Simulation summary

[GGA-PBEsol] Ruddlesden-Popper form of Ca3Sn2O7, stress-free, space group Cmc21, the ideal Ruddlesden-Popper cell's axes a ≤ b, single domain at 0 K and fixed strain (remark: not checked against measurements): c-axis relative permittivity between −1 and +1 MV/cm = 15.1, Pc(Ec = 1 MV/cm) − Pc(0) for a field along c = 1.25 μC cm⁻², energy-storage density W at E = 1 MV/cm (E ∥ c) = 0.62 J/cm³
[GGA-PBEsol] rutile TiO2 with 1 La for Ti and 1 Cl for O in 8 formula units, lowest arrangement found, stress-free, space group Imm2, the ideal rutile cell's axes a ≤ b, single domain at 0 K and fixed strain (remark: the same calculation in r2SCAN+rVV10 missed its lab check; the cell is polar, so this may be a frozen ferroelectric's response; undoped rutile TiO2 comes out much too soft): secant permittivity along b between ±1 MV/cm = 61.1, electric-field-induced polarisation at 1 MV/cm along the stiffer of +b and −b = 5.31 μC cm⁻², stored energy density at 1 MV/cm along the b axis for the stiffer field polarity = 2.55 J/cm³, induced polarisation along the b axis at 1 MV/cm (softer polarity) = 5.34 μC cm⁻², ESD at 1 MV/cm along b (softer bias polarity) = 2.57 J/cm³
[LDA] Ruddlesden-Popper Sr2TiO4 with 1 La for Sr and 1 Sc for Ti in 4 formula units, lowest arrangement found, stress-free, space group P1, the ideal Ruddlesden-Popper cell's axes a ≤ b, single domain at 0 K and fixed strain (remark: the same calculation in r2SCAN+rVV10 missed its lab check; the cell is polar, so this may be a frozen ferroelectric's response): secant permittivity along b between ±1 MV/cm = 58.2, electric-field-induced polarisation at 1 MV/cm along the stiffer of +b and −b = 5.05 μC cm⁻², stored energy density at 1 MV/cm along the b axis for the stiffer field polarity = 2.40 J/cm³, induced polarisation along the b axis at 1 MV/cm (softer polarity) = 5.07 μC cm⁻², ESD at 1 MV/cm along b (softer bias polarity) = 2.43 J/cm³
[LDA] a (100) superlattice of rutile TiO2 and HfO2, 3 and 3 cation planes in turn, stress-free, space group P2, the ideal rutile cell's axes, single domain at 0 K and fixed strain (remark: the same calculation in r2SCAN+rVV10 missed its lab check; the cell is polar, so this may be a frozen ferroelectric's response; undoped rutile TiO2 comes out much too soft): εr (E ⊥ layers, between ±1 MV/cm) = 37.8, change in cross-plane polarization from 0 to 1 MV/cm = 3.26 μC cm⁻², Wst (1 MV/cm, E ⊥ layers) = 1.63 J/cm³
[GGA-PBEsol] perovskite SrTiO3 with 4 Ca for Sr in 8 formula units, one quasi-random cell, (110) film at 0% biaxial strain, space group Pm, pseudocubic axes a ≤ b, single domain at 0 K and fixed strain (remark: the same calculation in r2SCAN+rVV10 missed its lab check; the perovskite cell's tilts and polarity may come from its cation order; for one orientation of the dopants; the cell is polar, so this may be a frozen ferroelectric's response; omits the quantum motion that keeps real SrTiO3 non-polar): large-signal out-of-plane permittivity over ±1 MV/cm = 130, polarisation response to a 1 MV/cm field normal to the film, in the less polarisable sense = 10.17 μC cm⁻², stored energy density at an out-of-plane field of 1 MV/cm in the stiffer direction = 4.17 J/cm³
[LDA] rutile TiO2 with 2 Al for Ti and 1 O vacancy in 8 formula units, lowest arrangement found, (100) film at -1% biaxial strain, space group P1, the ideal rutile cell's axes, single domain at 0 K and fixed strain (remark: the same calculation in r2SCAN+rVV10 missed its lab check; undoped rutile TiO2 comes out much too soft): large-signal out-of-plane permittivity over ±1 MV/cm = 33.2, polarisation response to a 1 MV/cm field normal to the film, in the less polarisable sense = 2.70 μC cm⁻², stored energy density at an out-of-plane field of 1 MV/cm in the stiffer direction = 1.33 J/cm³
[GGA-PBEsol] perovskite BaTiO3, (001) film at -3% biaxial strain, space group P4mm, pseudocubic axes a ≤ b, single domain at 0 K and fixed strain (remark: the same calculation in r2SCAN+rVV10 missed its lab check; the cell is polar, so this may be a frozen ferroelectric's response): large-signal out-of-plane permittivity over ±1 MV/cm = 20.7, polarisation response to a 1 MV/cm field normal to the film, in the less polarisable sense = 1.74 μC cm⁻², stored energy density at an out-of-plane field of 1 MV/cm in the stiffer direction = 0.87 J/cm³
[r2SCAN+rVV10 with PBEsol's Born charges and ε∞] Hf-substituted rutile TiO2 (3 Hf_Ti per 8-f.u. cell), one quasi-random cell, stress-free, space group Imm2, the ideal rutile cell's axes a ≤ b, single domain at 0 K and fixed strain (remark: this method missed its lab check; the cell is polar, so this may be a frozen ferroelectric's response; undoped rutile TiO2 comes out much too soft): c-axis relative permittivity between −1 and +1 MV/cm = 77.5, Pc(Ec = 1 MV/cm) − Pc(0) for a field along c = 6.77 μC cm⁻², energy-storage density W at E = 1 MV/cm (E ∥ c) = 3.38 J/cm³
[GGA-PBEsol] rutile TiO2 with 2 Ti replaced by Al and 2 interstitial hydrogen in a supercell of 8 formula units, most stable configuration found, fully relaxed cell, P1 symmetry, parent rutile axes a ≤ b, monodomain response at 0 K and fixed strain (remark: the same calculation in r2SCAN+rVV10 missed its lab check; undoped rutile TiO2 comes out much too soft): c-axis relative permittivity between −1 and +1 MV/cm = 83.7, induced polarization P_ind at E = 1 MV/cm (along c, stiffer polarity) = 7.19 μC cm⁻², electrostatic energy density stored under a c-axis field of 1 MV/cm in the stiffer sense = 3.52 J/cm³, induced polarization P_ind at E = 1 MV/cm (along c, softer polarity) = 7.45 μC cm⁻², energy storage density at 1 MV/cm in the softer direction along the c axis = 3.70 J/cm³
[r2SCAN+rVV10 with PBEsol's Born charges and ε∞] perovskite BaTiO3 with 5 Hf for Ti in 8 formula units, one quasi-random cell, stress-free, space group Amm2, pseudocubic axes a ≤ b ≤ c, single domain at 0 K and fixed strain (remark: not checked against measurements; the cell is polar, so this may be a frozen ferroelectric's response): dielectric constant along a between fields of ±1 MV/cm = 58.0, electric-field-induced polarisation in the a direction at 1 MV/cm = 5.05 μC cm⁻², stored energy density ∫E dP from 0 to 1 MV/cm along a = 2.48 J/cm³
[LDA] boron-doped TiO2 anatase (2 B in place of titanium and 1 vacant oxygen site in 16 formula units), most stable configuration found, cell and ions fully relaxed, P-1 symmetry, ideal anatase axes (a ≤ b), single-domain response at fixed strain, T = 0 K (remark: the same calculation in r2SCAN+rVV10 missed its lab check): dielectric constant along a between fields of ±1 MV/cm = 36.0, electric-field-induced polarisation in the a direction at 1 MV/cm = 3.10 μC cm⁻², stored energy density ∫E dP from 0 to 1 MV/cm along a = 1.54 J/cm³
[GGA-PBEsol] perovskite-type SrTiO3 in which barium replaces 3 of the strontium atoms in 4 formula units, lowest arrangement found, (001) film clamped to the lattice of LaNiO3, space group P4mm, pseudocubic axes a ≤ b, single domain at 0 K and fixed strain (remark: the same calculation in r2SCAN+rVV10 missed its lab check; for one orientation of the dopants; the cell is polar, so this may be a frozen ferroelectric's response; omits the quantum motion that keeps real SrTiO3 non-polar): large-signal out-of-plane permittivity over ±1 MV/cm = 18.3, polarisation response to a 1 MV/cm field normal to the film, in the less polarisable sense = 1.51 μC cm⁻², stored energy density at an out-of-plane field of 1 MV/cm in the stiffer direction = 0.74 J/cm³
[LDA] rock-salt-structured MgO with Mg-site Be substitution (2 in 16 f.u.), one quasi-random cell, stress-free, space group Cm, pseudocubic axes a ≤ b ≤ c, single domain at 0 K and fixed strain (remark: not checked against measurements; r2SCAN+rVV10 misses the rise in permittivity seen in real (Be,Mg)O films): c-axis relative permittivity between −1 and +1 MV/cm = 10.4, induced polarization P_ind at E = 1 MV/cm (along c, stiffer polarity) = 0.83 μC cm⁻², electrostatic energy density stored under a c-axis field of 1 MV/cm in the stiffer sense = 0.41 J/cm³, induced polarization P_ind at E = 1 MV/cm (along c, softer polarity) = 0.83 μC cm⁻², energy storage density at 1 MV/cm in the softer direction along the c axis = 0.42 J/cm³
[r2SCAN+rVV10 with PBEsol's Born charges and ε∞] anatase TiO2 with 2 Ga for Ti and 1 O vacancy in 12 formula units, lowest arrangement found, stress-free, space group C2/m, the ideal anatase cell's axes a ≤ b, single domain at 0 K and fixed strain (remark: this method missed its lab check): secant permittivity along b between ±1 MV/cm = 38.9, P_ind along b at 1 MV/cm = 3.35 μC cm⁻², Wst (1 MV/cm, E ∥ b) = 1.67 J/cm³
[LDA] Ruddlesden-Popper Sr4Ti3O10 supercell (2 f.u.) in which Zr replaces 1 of the Ti atoms, stress-free, space group C2/m, the ideal Ruddlesden-Popper cell's axes a ≤ b, single domain at 0 K and fixed strain (remark: the same calculation in r2SCAN+rVV10 missed its lab check): secant permittivity along b between ±1 MV/cm = 108, P_ind along b at 1 MV/cm = 9.44 μC cm⁻², Wst (1 MV/cm, E ∥ b) = 4.28 J/cm³
[r2SCAN+rVV10 with PBEsol's Born charges and ε∞] rutile-type TiO2–SnO2 superlattice with (100) interfaces, 2 and 1 cation planes in turn, stress-free, space group Pnn2, the ideal rutile cell's axes, single domain at 0 K and fixed strain (remark: this method missed its lab check; the rutile cell can't hold a distortion that may lower it; functionals disagree on how polar it is; the cell is polar, so this may be a frozen ferroelectric's response; undoped rutile TiO2 comes out much too soft): εr (E ⊥ layers, between ±1 MV/cm) = 30.5, change in cross-plane polarization from 0 to 1 MV/cm = 2.61 μC cm⁻², Wst (1 MV/cm, E ⊥ layers) = 1.30 J/cm³
[GGA-PBEsol] rutile TiO2 with 1 Be substituting for Ti and 1 Be interstitial per 8 formula units, most stable configuration found, fully relaxed cell, P1 symmetry, parent rutile axes a ≤ b, monodomain response at 0 K and fixed strain (remark: the same calculation in r2SCAN+rVV10 missed its lab check; the rutile cell is partly reconstructed; seems to include a switch that may be irreversible; the cell is polar, so this may be a frozen ferroelectric's response; undoped rutile TiO2 comes out much too soft): secant permittivity along b between ±1 MV/cm = 305, electric-field-induced polarisation at 1 MV/cm along the stiffer of +b and −b = 22.56 μC cm⁻², stored energy density at 1 MV/cm along the b axis for the stiffer field polarity = 9.15 J/cm³, induced polarisation along the b axis at 1 MV/cm (softer polarity) = 31.25 μC cm⁻², ESD at 1 MV/cm along b (softer bias polarity) = 9.02 J/cm³
[LDA] rutile TiO2 supercell (8 formula units) containing 1 oxygen vacancy and 2 Sc substituting for Ti, lowest-energy ordering sampled, (110) thin film, biaxial misfit strain of 0%, Imm2 structure, undistorted rutile axes labeled so that a ≤ b, clamped single domain at 0 K (remark: the same calculation in r2SCAN+rVV10 missed its lab check; for one orientation of the dopants; undoped rutile TiO2 comes out much too soft): large-signal out-of-plane permittivity over ±1 MV/cm = 20.9, polarisation response to a 1 MV/cm field normal to the film, in the less polarisable sense = 1.71 μC cm⁻², stored energy density at an out-of-plane field of 1 MV/cm in the stiffer direction = 0.84 J/cm³
[LDA] anatase polymorph of TiO2 doped substitutionally with 1 Ga (for Ti) and interstitially with 1 Li per 8 formula units, most stable of the configurations tested, unstressed P222 structure, axes as in ideal anatase with a ≤ b, single-domain constant-strain values at 0 K (remark: the same calculation in r2SCAN+rVV10 missed its lab check): secant permittivity along b between ±1 MV/cm = 58.6, P_ind along b at 1 MV/cm = 5.10 μC cm⁻², Wst (1 MV/cm, E ∥ b) = 2.51 J/cm³
[r2SCAN+rVV10 with PBEsol's Born charges and ε∞] scandium- and tantalum-doped TiO2 anatase (1 Sc and 1 Ta in place of titanium in 16 formula units), lowest arrangement found, stress-free, space group Pmm2, the ideal anatase cell's axes a ≤ b, single domain at 0 K and fixed strain (remark: this method missed its lab check): dielectric constant along a between fields of ±1 MV/cm = 64.8, electric-field-induced polarisation in the a direction at 1 MV/cm = 5.65 μC cm⁻², stored energy density ∫E dP from 0 to 1 MV/cm along a = 2.69 J/cm³
[LDA] rutile TiO2 with 2 Al for Ti and 1 O vacancy in 16 formula units, lowest arrangement found, (001) film at +2% biaxial strain, space group Cm, the ideal rutile cell's axes a ≤ b, single domain at 0 K and fixed strain (remark: the same calculation in r2SCAN+rVV10 missed its lab check; the rutile cell can't hold a distortion that may lower it; seems to include a switch that may be irreversible; the cell is polar, so this may be a frozen ferroelectric's response; undoped rutile TiO2 comes out much too soft): large-signal out-of-plane permittivity over ±1 MV/cm = 248, polarisation response to a 1 MV/cm field normal to the film, in the less polarisable sense = 14.93 μC cm⁻², stored energy density at an out-of-plane field of 1 MV/cm in the stiffer direction = 5.57 J/cm³
[r2SCAN+rVV10 with PBEsol's Born charges and ε∞] perovskite-type SrTiO3 in which hafnium replaces 3 of the titanium atoms in 8 formula units, one SQS supercell relaxed to zero stress, P1 symmetry, apc ≤ bpc ≤ cpc, monodomain, fixed-strain response at T = 0 K (remark: this method missed its lab check; seems to include a switch that may be irreversible; the cell is polar, so this may be a frozen ferroelectric's response; omits the quantum motion that keeps real SrTiO3 non-polar): secant permittivity along b between ±1 MV/cm = 179, electric-field-induced polarisation at 1 MV/cm along the stiffer of +b and −b = 5.29 μC cm⁻², stored energy density at 1 MV/cm along the b axis for the stiffer field polarity = 2.47 J/cm³, induced polarisation along the b axis at 1 MV/cm (softer polarity) = 26.24 μC cm⁻², ESD at 1 MV/cm along b (softer bias polarity) = 4.80 J/cm³
[r2SCAN+rVV10 with PBEsol's Born charges and ε∞] perovskite SrTiO3 with 1 Ti replaced by Al and 1 O by F in a supercell of 4 formula units, lowest-energy configuration found, zero stress, space group P4, pseudocubic axes a ≤ b ≤ c, single-domain response at 0 K and constant strain (remark: this method missed its lab check; the cell is polar, so this may be a frozen ferroelectric's response; omits the quantum motion that keeps real SrTiO3 non-polar): secant permittivity along b between ±1 MV/cm = 83.5, P_ind along b at 1 MV/cm = 7.31 μC cm⁻², Wst (1 MV/cm, E ∥ b) = 3.37 J/cm³
[LDA] perovskite SrTiO3 with 2 Ga for Ti and 1 O vacancy in 8 formula units, lowest arrangement found, stress-free, space group Pmm2, pseudocubic axes a ≤ b ≤ c, single domain at 0 K and fixed strain (remark: the same calculation in r2SCAN+rVV10 missed its lab check; the cell is polar, so this may be a frozen ferroelectric's response; omits the quantum motion that keeps real SrTiO3 non-polar): c-axis relative permittivity between −1 and +1 MV/cm = 137, Pc(Ec = 1 MV/cm) − Pc(0) for a field along c = 12.07 μC cm⁻², energy-storage density W at E = 1 MV/cm (E ∥ c) = 4.92 J/cm³